{"formula": "RuO₃* → RuO₂* + O* on Ru(0001) precovered with 7.9 CO/nm²", "case": "1.02 nm² cell", "xc": "rev-vdW-DF2", "remark": "this method missed its lab check on clean surfaces' barriers; any barrier to entering the layer is left out", "E_TS − E(gas-phase reactant) [eV]": -3.96}
{"formula": "elementary step MoO₂Cl₂* → MoOCl₂* + O* on Cl-covered Mo(110) with 8.0 preadsorbed Cl atoms per nm²", "case": "1.12 nm² cell", "xc": "RPBE//rev-vdW-DF2", "remark": "the saddle has no imaginary mode on a rigid slab; the layer rearranges into a higher form than its reference, and a lower one may exist", "E_TS − E(gas-phase reactant) [eV]": 1.85, "change in apparent activation energy relative to the clean surface, both measured from the gas phase [eV]": 4.66}